{"formula": "α-germanium", "case": "substitutional cobalt impurity (CoGe), at the measured lattice, charge -2, spin 3/2, about Td symmetry, nucleus: Ge with 4 Ge at 2.45 to 2.46 Å, 8.01 Å from the atom with the most spin, mean of 12 alike", "xc": "DD-PBE0 on HSE06 geometries", "remark": "the isotropic part lacks core polarization", "isotropic ⁷³Ge hyperfine coupling a [MHz]": -1.86, "axial ⁷³Ge hyperfine coupling b (A∥ = a + 2b) [MHz]": -0.12}